Calculated properties

## Hf at a Σ = 7 (321)[1̄11] symmetric tilt boundary in BCC Mo, solute on the Mo site 3.3 Å away from the interface plane, boundary area of 0.93 nm² per solute atom
DFT-r2SCAN results
remark: this method missed its lab check
segregation energy from a substitutional site in bulk Mo (negative if bound): 0.12 eV

## elementary step SiHCl₃* → SiCl₃* + H* on the Si termination of tetragonal MoSi₂(112) at 6.5 nm⁻² Br precoverage, 1.24 nm² of surface per periodic cell
r2SCAN+rVV10//rev-vdW-DF2 results
remark: the same calculation in rev-vdW-DF2 missed its lab check on clean surfaces' barriers; the layer has a lower arrangement that the search missed; the surface itself rearranges; counts from the reactant's rearranged layer; the top may be too high, as its layer is in a higher form than the reactant's
energy of the transition state relative to the gas-phase reactant: 1.17 eV